DFT results

| Formula | Case | Theory | Remark | Infrared intensity (per cell, summed over both in-plane directions) [km/mol] |
|---|---|---|---|---|
| α-quartz SiO$_2$(10-10) with a vicinal silanol density of 7.6 nm⁻² | band of the bend of OH bonded to Si (the lower in wavenumber of 2 such; one mode per cell) at the reacting site after the step O-H* + HfCl4 → O-HfCl3* + HCl, cell covering 1.3 square nanometres | DFT (PBEsol) | not checked against measurements; the product may have lower forms; rough, from few k-points | 170 |